Computed values

When the B_Si-N_Si complex in diamond cubic silicon (charge -1, spin 1/2, about C3v symmetry, nucleus: Si with 1 B at 2.01 Å and 3 Si at 2.36 to 2.38 Å, 2.01 Å from the atom with the most spin, mean of 3 alike) is calculated with r2SCAN on HSE06 geometries (remark: sensitive to the k-mesh; the isotropic part lacks core polarization), the ²⁹Si Fermi contact term is 26.0 MHz and the ²⁹Si anisotropic hyperfine parameter b (with A∥ = a + 2b) is 0.57 MHz. When the As_Si-O_C complex in 4H-silicon carbide (P6₃mc) (4H polytype, charge +2, spin 1/2, on the hexagonal site of C and the quasi-cubic site of Si, about Cs symmetry, nucleus: Si with 4 C at 1.87 to 1.89 Å, 2.98 Å from the atom with the most spin) is calculated with r2SCAN on HSE06 geometries (remark: the isotropic part lacks core polarization), the ²⁹Si Fermi contact term is -22.2 MHz and the ²⁹Si anisotropic hyperfine parameter b (with A∥ = a + 2b) is -3.27 MHz. We ran PBEsol on HSE06 geometries on O on N's site next to P on Si's site in β-Si3N4 (P63/m) (charge -1, spin 1/2, on the N site with 3 Si at a mean 1.73 Å, about C1 symmetry, nucleus: Si with 4 N at 1.72 to 1.74 Å, 2.58 Å from the atom with the most spin) (remark: this charge is never the stable one; the isotropic part lacks core polarization) and found that its ²⁹Si Fermi contact term is -13.5 MHz and its ²⁹Si anisotropic hyperfine parameter b (with A∥ = a + 2b) is -2.56 MHz.